Computed values

## Hf$_{3}$Zr$_{3}$NbN$_{7}$ (space group Cm), O$_\text{N}$ (site 5 of 7), sublattice concentration 1/21
DFT-r2SCAN results
lattice parameter along the a axis: 5.559 angstrom
unit-cell parameter b: 3.210 angstrom
lattice parameter c: 18.40 angstrom
avg. dopant–NN distance (6 neighbors): 2.360 angstrom
ΔV$_{atom}$/V$_{atom}$: 0.153 %

## MnNi4Ge (space group C2/m), (100) surface, 3.7 Å film
DFT-HSE06 results
remark: doubtful: it includes the strain energy of another functional's geometry
surface formation energy: 1.71 J m⁻²

## CrPtPd$_{6}$ (space group P4/mmm), neutral Pt$_\text{Pd}$ (site 1 of 2), 32-atom simulation cell, with respect to the elemental phases
SevenNet-l3i5 (machine-learned potential) results
formation enthalpy: -0.20 eV

## Mg$_{6}$SiO$_{8}$ (space group Fm-3m), Sb$_\text{Mg}$, sublattice concentration 1/12
DFT (LDA) results
remark: doubtful: it includes the strain energy of another functional's geometry
ΔE$_{sub}$: 8.70 eV

## CsTiO6I (space group C2)
DFT-PBEsol results
remark: doubtful
m$_{h}$* (harmonic average over directions): 1.794 m0

## TaNi (space group P4/mmm), neutral B$_\text{i}$, supercell of 32 atoms, under nickel-rich conditions
DFT-HSE06 results
remark: doubtful: it includes the strain energy of another functional's geometry
formation enthalpy: 0.02 eV

## titania-II, Ge$_\text{Ti}$, sublattice concentration 1/8
DFT-PBEsol results
lattice parameter along the a axis: 4.519 angstrom
unit-cell parameter b: 5.469 angstrom
lattice parameter c: 4.869 angstrom
avg. dopant–NN distance (6 neighbors): 1.916 angstrom
ΔV$_{atom}$/V$_{atom}$: -1.090 %

## Sc$_{4}$Zn$_{3}$Si (space group R-3m), neutral Sc$_\text{Zn}$ (next to 8 Sc, 3 Si and 3 Zn), periodic cell with 32 atoms
DFT-r2SCAN results
density of states within about 0.4 eV of the Fermi energy: 0.763 states/eV per atom

## InB$_{4}$P$_{5}$ (space group Imm2), Al$_\text{In}$, sublattice concentration 1/5
r²SCAN+SOC results
density of states within about 0.4 eV of the Fermi energy: 0.038 states/eV per atom

## PbSnS$_{2}$ (space group R-3m)
DFT-r2SCAN results
lattice parameter along the a axis: 4.167 angstrom
lattice parameter c: 40.85 angstrom

## Y$_{3}$Rh$_{2}$Sn, (101)-oriented film, around 10 Å in thickness, indices relative to the ordered structure's axes
HSEsol results
workfunction: 3.12 eV

## ordered HfS$_{1.25}$Te$_{0.75}$ (space group Pm)
rVV10 results
density of states within about 0.4 eV of the Fermi energy: 0.152 states/eV per atom